First-principles data

When Cr8 Ta1 Zr3 (R3m) is calculated with SevenNet-0 (machine-learned potential), the B_0 is 195 GPa.

When Mg3CdHf4Co6 (Pm) is calculated with PET-OMat-S (machine-learned potential), the lowest q = 0 optical phonon frequency ν_opt (minus sign if imaginary) is 68.49 1/cm.

When Ru4 Ti5 W1 (P4/mmm) (at 8 GPa) is calculated with WC, the density of states within about 0.2 eV of the Fermi energy is 0.466 states/eV per atom.

We ran PET-OMat-S (machine-learned potential) on Ni3 Pt1 (P63/mmc) and found that its volume is 12 Å³ per atom.